1. LaB3O6 [Cc]: MPB, on r²SCAN with the gap of HSE06 min. wavelength for anomalous dispersion (negative β_2) in a waveguide 471 nm
2. Zr6N5 [C2/m]: r2SCAN meta-GGA Fermi-surface variation of the superconducting energy gap Δ calculated with r2SCAN 43 %, clean-limit coherence length 91 nm, clean-limit London penetration depth (r2SCAN) 65 nm, λ_ep⟨(ħω)²⟩ with the r²SCAN functional 909 meV², ω_log (r2SCAN) 30.7 meV